First-principles data

Ti(HF)NF2 on N/Ti-terminated TiN(100) by rev-vdW-DF2 (remark: a bond is so stretched that an adsorbate may be little more than its pieces; some starts fell apart, so it may be short-lived) => d(Ti–N) in the adsorbate 1.72 angstrom